Simulation summary

DSH predicts that SiTeH₂ in Cm, no. 8 has a computed minimum direct band gap of 2.941 eV. DD-RSH-CAM gives ScInAl₂N₄ in R3̄m, no. 166 (pressurized to 10 GPa) a computed minimum direct band gap of 4.100 eV.